Computed values

We ran PBE0@PBE on ZnSO4 in F-43m, cubic and found that its computed band gap is 7.27 eV.
When LiAlTe2 in R3m is calculated with r²SCANh, the computed band gap is 1.36 eV.